DFT results

| Formula | Case | Theory | Remark | Indium-115 quadrupolar coupling C_Q [MHz] |
|---|---|---|---|---|
| amorphous InGaZnO4 of low density (5.53 g/cm³) | In atom (bonded to 5 O; 3.38 Å from the defect) at an O vacancy holding two H (charge 0; as two H on metals; the missing O was bonded to 1 In and 2 Ga; nearest metals Ga at 1.6 Å, In at 2.2 Å, Ga at 2.5 Å, Zn at 2.9 Å and Ga at 3.6 Å) | HSE06 on r2SCAN geometries | such values missed their lab check, which had only other elements; a learned potential made the glass | 168 |